formula	symmetry	theory	density of states within about 0.4 eV of the Fermi level [states/eV per atom]
LaRh2Si2N	I4/mmm, No. 139	PBEsol	0.410